Computed values

The point defect V(O) in tetragonal SnO was studied in DFT-r2SCAN, where its metastable (+/2+) level relative to the valence band maximum equals 0.09 eV and its metastable (0/+) level relative to the valence band maximum equals 0.00 eV.